Simulation summary

clean TiN(100) versus amorphous SiO₂ with a surface OH density of 4.1 per nm², initial uptake of MoOCl4 after the inhibitor pyridine (100 Pa; a layer with a one-molecule gap in each cell wherever it stays), under 10 Pa of precursor by transition-state theory on rev-vdW-DF2//r2SCAN+rVV10 (no better than guessing on published processes) (remark: this method missed its lab check on sticking probabilities; first steps on ideal surfaces, not a film's selectivity; one patch of a glass that a learned potential made; the slab has a lower form; this approach missed its lab check on selectivity; uptake on TiN(100) may be too high) → log10(rate on TiN(100) / rate on SiO₂) at 250 °C 2.3, log10(rate on TiN(100) / rate on SiO₂) at 550 °C 3.2